Computed values

We ran mBJ on a neutral F monovacancy (V<sub>F</sub>) in durangite (NaAlAsO<sub>4</sub>F) (supercell of 32 atoms) and found that its net spin magnetisation per cell is 1 μB and its maximum local spin moment is 0.053 μB. When Co substituting for Ir in fcc Ir in Fm-3m (1 in 27) is calculated with PBEsol (remark: doubtful), the net spin magnetisation per cell is 1.224 μB and the maximum local spin moment is 0.791 μB. We ran PBEsol on Re substituting for Al (Re<sub>Al</sub>) (4-fold site) in θ-aluminum(III) oxide (1/12 substitution) and found that its net spin magnetisation per cell is 2 μB. We ran HSE06+D3(BJ) on neutral interstitial Hf (Hf<sub>i</sub>) in ordered Hf<sub>0.5</sub>Ti<sub>0.5</sub>Br<sub>3</sub> in P-31m, no. 162 (supercell of 24 atoms) and found that its net spin magnetisation per cell is 4 μB and its maximum local spin moment is 1.383 μB. When Co substituting for Ag in Ag4SSe in P4mm (1 in 16) is calculated with OFR2, the net spin magnetisation per cell is 2 μB and the maximum local spin moment is 1.841 μB. When Pt substituting for Ca (Pt<sub>Ca</sub>) in B1 burnt lime (1/16 substitution) is calculated with WC, the net spin magnetisation per cell is 2 μB and the maximum local spin moment is 1.142 μB. We ran HSE06 on Se substituting for As (Se<sub>As</sub>) in As1 Ga2 In2 Sb3 in P3m1, no. 156 (1/4 substitution) (remark: doubtful) and found that its net spin magnetisation per cell is 0.500 μB and its maximum local spin moment is 0.038 μB. We ran r2SCAN on vanadium substituting for Cd (site 3 of 4) in Cd2 Mg1 S1 Te2 in Cm, no. 8 (1/12 substitution) and found that its net spin magnetisation per cell is 3 μB and its maximum local spin moment is 2.646 μB. When a neutral Cl-on-S antisite in K2SCl6 in Fm-3m (36-atom cell) is calculated with PBEsol+SOC (remark: doubtful: the moment doesn't fit the electron count, so bands are partly filled on this k-mesh), the net spin magnetisation per cell is 0.748 μB, the maximum local spin moment is 0.215 μB and the largest magnitude of the atomic orbital moment μ<sub>L</sub> is 0.000 μB. When Ru substituting for Ir (Ru<sub>Ir</sub>) in Ir1 Rb1 Te2 in R-3m, no. 166 (1/7 substitution) is calculated with PBEsol (remark: doubtful), the net spin magnetisation per cell is 0.205 μB and the maximum local spin moment is 0.067 μB. We ran PBEsol+U on Ag substituting for Sn (Ag<sub>Sn</sub>) in ilmenite-type calcium metastannate (1/6 substitution) and found that its net spin magnetisation per cell is 1 μB and its maximum local spin moment is 0.263 μB. When Mn substituting for Cu (Mn<sub>Cu</sub>) in Ba1 Cu2 Mg1 in P6<sub>3</sub>/mmc, no. 194 (1/16 substitution) is calculated with N12 (remark: doubtful), the net spin magnetisation per cell is 3.592 μB. When a neutral O interstitial in Sc3Al3WO12 in R3 (38-atom cell) is calculated with mBJ, the net spin magnetisation per cell is 2 μB and the maximum local spin moment is 0.827 μB. We ran HSE06 on Ti substituting for Lu (Ti<sub>Lu</sub>) (8-fold site) in Lu5 Sn3 in P6<sub>3</sub>/mcm, no. 193 (dopant: Ti, 10%) (remark: doubtful) and found that its net spin magnetisation per cell is 2.802 μB and its maximum local spin moment is 1.725 μB. When a neutral Fe monovacancy (V<sub>Fe</sub>) in Ba3 Fe2 Nb1 O9 in P-3m1, no. 164 (supercell of 30 atoms) is calculated with r²SCAN+rVV10, the net spin magnetisation per cell is 10 μB and the maximum local spin moment is 3.051 μB. When P substituting for Se (P<sub>Se</sub>) in MgSe (magnesium selenide) in P4<sub>2</sub>/mnm, no. 136 (1/16 substitution) is calculated with r2SCAN, the net spin magnetisation per cell is 1 μB and the maximum local spin moment is 0.489 μB. We ran r2SCAN on Os substituting for Fe (Os<sub>Fe</sub>) (13-fold site) in Al8 Fe5 in I-43m, no. 217 (1/10 substitution) (remark: doubtful) and found that its net spin magnetisation per cell is 16.18 μB. We ran LDA on a neutral Cd monovacancy (V<sub>Cd</sub>) (site 3 of 3) in Cd3 S2 Te2 Zn1 in P3m1, no. 156 (supercell of 32 atoms) and found that its net spin magnetisation per cell is 0.000 μB and its maximum local spin moment is 0.000 μB. When a neutral In monovacancy (V<sub>In</sub>) (next to 4 P) in As2 Ga3 In3 P4 in Pmm2, no. 25 (supercell of 24 atoms) is calculated with LDA (remark: doubtful: the moment doesn't fit the electron count, so bands are partly filled on this k-mesh), the net spin magnetisation per cell is 1.158 μB and the maximum local spin moment is 0.261 μB. We ran r²SCAN+rVV10 on Au substituting for Sn (Au<sub>Sn</sub>) in 4H-stannic sulfide (1/18 substitution) and found that its net spin magnetisation per cell is 1 μB and its maximum local spin moment is 0.255 μB. We ran GAM on Sn substituting for Si (Sn<sub>Si</sub>) in CuSiO<sub>3</sub> (copper(II) metasilicate) in Pmma, no. 51 (dopant: Sn, 12.5%) (remark: not the ground state) and found that its net spin magnetisation per cell is 8.004 μB and its maximum local spin moment is 0.600 μB. We ran HSE06 on Ru substituting for Hf (Ru<sub>Hf</sub>) in 1T-hafnium(IV) selenide (dopant: Ru, 11.1%) and found that its net spin magnetisation per cell is 2 μB and its maximum local spin moment is 1.214 μB. We ran vdW-DF-cx on Hf substituting for K (Hf<sub>K</sub>) in KNbO<sub>3</sub> (potassium metaniobate) in Amm2, no. 38 (dopant: Hf, 25%) (remark: doubtful: the moment doesn't fit the electron count, so bands are partly filled on this k-mesh) and found that its net spin magnetisation per cell is 1.24 μB and its maximum local spin moment is 0.263 μB. When P substituting for Se (P<sub>Se</sub>) (next to 4 Cd) in Cd7 Hg1 S6 Se2 in P3m1, no. 156 (1/6 substitution) is calculated with PBEsol (remark: doubtful), the net spin magnetisation per cell is 0.190 μB and the maximum local spin moment is 0.052 μB. We ran vdW-DF on the neutral Cu interstitial (Cu<sub>i</sub>) in F6 Ir1 Zn1 in R-3, no. 148 (supercell of 32 atoms) and found that its net spin magnetisation per cell is 3 μB and its maximum local spin moment is 0.482 μB. When Si substituting for P (Si<sub>P</sub>) in Fe<sub>2</sub>P<sub>2</sub>O<sub>7</sub> (iron(II) diphosphate) in C2/m, no. 12 (1/6 substitution) is calculated with PBEsol, the net spin magnetisation per cell is 25 μB and the maximum local spin moment is 3.581 μB. When P substituting for O (P<sub>O</sub>) (3-fold site) in C3 F1 La2 Na1 O9 in P-6m2, no. 187 (1/27 substitution) is calculated with r2SCAN, the net spin magnetisation per cell is 1 μB and the maximum local spin moment is 0.234 μB. We ran AM05 on P substituting for O (P<sub>O</sub>) (4-fold site) in Au1 O2 Sr1 in C2/m, no. 12 (1/12 substitution) and found that its net spin magnetisation per cell is 1 μB and its maximum local spin moment is 0.275 μB. When a neutral Y-on-Ga antisite defect (Y<sub>Ga</sub>) in Ga1 I4 Y1 in C2/m, no. 12 (supercell of 36 atoms) is calculated with RS-DDH (remark: doubtful), the net spin magnetisation per cell is 2 μB and the maximum local spin moment is 0.192 μB. When H substituting for O in Ca4AsBiO in I4mm (1 in 5) is calculated with optPBE-vdW, the net spin magnetisation per cell is 0.989 μB and the maximum local spin moment is 0.060 μB. When Cr substituting for Zn in ZnGa2O4 in I41/amd (1 in 4) is calculated with PBEsol, the net spin magnetisation per cell is 3.96 μB. We ran r²SCAN+D3(BJ) on Ca substituting for Ga (Ca<sub>Ga</sub>) in wurtzite gallium monoarsenide (1/18 substitution) (remark: doubtful) and found that its net spin magnetisation per cell is 0.249 μB and its maximum local spin moment is 0.022 μB.